Computed values

DFT-LDA gives Cd2HgCl6 [Immm] a density of 4.978 g/cm^3, a nearest-neighbor distance averaged over all atoms of 2.526 Å, a unit-cell parameter a of 5.709 Å, a length of lattice vector b of 6.613 Å, a c-axis length of 11.28 Å and an avg. NN distance at the Cl site (10 neighbors) of 3.191 Å.